First-principles data

r²SCAN+rVV10 run on HoSI (Pmmn), at 600 K finished: Λ_median of heat-carrying phonons = 4.6 nm, median group speed of heat-conducting phonon modes = 1.6 km s⁻¹, κ-weighted median phonon relaxation time = 3.3 ps
r2SCAN run on MgTiSiO5 (Cc, No. 9) finished: √⟨u_a²⟩ of Mg at 298 K = 0.091 angstrom, rms displacement of Mg along the b axis at 298 K = 0.070 angstrom, 298 K rms displacement ⟨u_c²⟩^(1/2) of magnesium atoms = 0.102 angstrom, √⟨u_a²⟩ of Ti at 298 K = 0.068 angstrom, rms displacement of Ti along the b axis at 298 K = 0.070 angstrom, 298 K rms displacement ⟨u_c²⟩^(1/2) of titanium atoms = 0.073 angstrom
r²SCAN with spin–orbit coupling run on Y4TiO4Se4 (C2/m, No. 12), hole carriers (remark: The undoped crystal's own electrons and holes change the coefficient by 10 μV/K or more up to 10¹⁸ per cm³ at 600 K and up to 10²⁰ at 900 K, and the second set's often at heavier doping and lower temperature too. Those values, of which some even have their sign reversed, hang on the gap, and on giving electrons and holes the same relaxation time. r2SCAN usually makes a gap too narrow. HSE06 gives these bands a gap of 1.18 eV) finished: S (900 K, doping 1e+18 cm⁻³) = -122 uV/K, S (900 K, doping 1e+19 cm⁻³) = 107 uV/K, S (900 K, doping 1e+20 cm⁻³) = 356 uV/K, S (900 K, doping 1e+21 cm⁻³) = 182 uV/K
r2SCAN run on Hf3ZrO8 (P1, No. 1) finished: axial strain ε_a (%) at a volume strain of 1% = 0.29, per cent change in b-axis length for a unit-cell volume change of 1 per cent = 0.35, percentage lattice strain Δc/c at 1% volume dilatation = 0.36
r2SCAN run on chalcopyrite InGaP2 finished: refractive index for light polarized perpendicular to the c axis = 3.107, refractive index for light polarized along the c axis = 3.083
r2SCAN run on YScSe3 (Pnma), at 300 K finished: grain-interior phonon thermal conductivity parallel to a at 100 nm grain size = 1.5 W/(m·K), grain-interior phonon thermal conductivity parallel to b at 100 nm grain size = 1.4 W/(m·K), lattice contribution to the thermal conductivity along c within one grain of size 100 nm = 1.2 W/(m·K)
r²SCAN with spin–orbit coupling run on RhSbP (P21/c, No. 14), mobile electrons (remark: The undoped crystal's own electrons and holes change the coefficient by 10 μV/K or more up to 10¹⁹ per cm³ at 600 K and up to 10²⁰ at 900 K, and the second set's often at heavier doping and lower temperature too. Those values, of which some even have their sign reversed, hang on the gap, and on giving electrons and holes the same relaxation time. r2SCAN usually makes a gap too narrow. HSE06 gives these bands a gap of 0.71 eV) finished: S (900 K, doping 1e+18 cm⁻³) = 103 uV/K, S (900 K, doping 1e+19 cm⁻³) = -65 uV/K, S (900 K, doping 1e+20 cm⁻³) = -345 uV/K, S (900 K, doping 1e+21 cm⁻³) = -183 uV/K
HSE06 with spin–orbit coupling run on Ag2SnSeS2 (Cmc21, No. 36), mobile electrons finished: (PF/τ)_max (300 K) = 1.5 ×10¹⁰ W/(m K² s), (PF/τ)_max (600 K) = 4.0 ×10¹⁰ W/(m K² s), (PF/τ)_max (900 K) = 7.0 ×10¹⁰ W/(m K² s)